Computed values

With DFT-r2SCAN, we obtain for an O atom (bonded to 2 In and 1 Ga; 3.19 Å from the defect) at an O vacancy (charge +2; the missing O was bonded to 2 In, 1 Ga and 1 Zn; nearest metals In at 2.3 Å, Zn at 2.5 Å, In at 3.0 Å, Ga at 3.3 Å and Ga at 3.4 Å) in amorphous InGaZnO4 cooled from the melt at 270 K/ps (remark: not checked against measurements; a learned potential made the glass; includes a lasting rearrangement of the glass; without the cell's charged background, about 0.2 eV higher per unit of positive charge; with the core hole its sign may differ) an O 1s binding energy shift in the initial-state approximation, relative to the O mean in the pristine film of 0.42 eV and an O 1s binding energy shift without final-state effects, relative to the same atom in the absence of the defect of -0.04 eV.